| compound | functional | remark | defect formation energy at the boundary minus that of the same defect in bulk RuAl [eV] |
|---|---|---|---|
| diffusion of the Ru vacancy along the Σ5 (310)[001] symmetric tilt grain boundary in CsCl-type RuAl | RPBE | not checked against measurements | -0.85 |